First-principles data

Crystal, Symmetry, Case, Functional, Result
Na₄HClBr₂, P2/m, -, DD-RSH-CAM, calculated band gap 6.43 eV
ScBiSe₃, P-1, -, hybrid DFT (HSE06), calculated band gap 1.93 eV
Co₂InGe, Fm-3m, -, WC, density of states within about 0.2 eV of the Fermi level 0.438 states/eV per atom; mean Fermi velocity 4.644 10⁵ m/s; spin polarisation near the Fermi level 21.28 %; largest spin moment on one atom 0.689 μB
AgSbS16F6, C2/c, -, DD-r2SCANH, calculated band gap 4.56 eV
VNiSi, Pnma, -, DFT (r2SCAN), volume 12.0 Å³/atom
Cu₂HgSnTe₄, Ama2, -, hybrid DFT (HSE06), volume 30.4 Å³/atom
Cu2WS5, C2/m, -, SOGGA11, density of states within about 0.4 eV of the Fermi level 0.465 states/eV per atom
Zr₂PtNiSi₄, Pm, -1.5% equibiaxial strain in (100), DFT (r2SCAN), "density of states within about 0.2 eV of the Fermi level 0.507 states/eV per atom; energy relative to the unstrained cell 5.106 meV/atom; mean in-plane stress, positive in tension -3.428 GPa"
Mo2NbGe2, P4/mbm, -, DFT (r2SCAN), volume 15.7 Å³/atom
BaCoGa6, P4/mmm, at 10 GPa, SevenNet-l3i5 (machine-learned potential), volume 17.4 Å³/atom
RaMgBiH, P3m1, -, DFT (r2SCAN), electron effective mass 0.22 m_e
Mn₂CoMg, F-43m, keeping the Mn₂CoAl lattice, MVS, density of states within about 0.2 eV of the Fermi level 0.720 states/eV per atom; mean Fermi velocity 2.077 10⁵ m/s; spin polarisation near the Fermi level -38.10 %; largest spin moment on one atom 3.409 μB